{"formula": "a single Ir adatom at a B step (with a triangular microfacet), with Ru in every second site of its edge, of Ir(111)", "xc": "PBEsol", "remark": "the same calculation in r2SCAN+rVV10 missed its lab check on barriers; the added element's arrangement is assumed", "diffusion barrier for hops on the terrace above the step [eV]": 0.432, "diffusion barrier for hopping along the lower step edge [eV]": 0.953, "step-descent barrier by hopping, from the upper step edge [eV]": 0.379, "Ehrlich–Schwoebel barrier for hopping (step-descent saddle energy minus terrace saddle energy) [eV]": -0.336, "step-down diffusion barrier via atomic exchange, relative to the upper-edge site [eV]": 0.543, "excess energy of the exchange-descent transition state over the terrace-diffusion transition state [eV]": -0.172}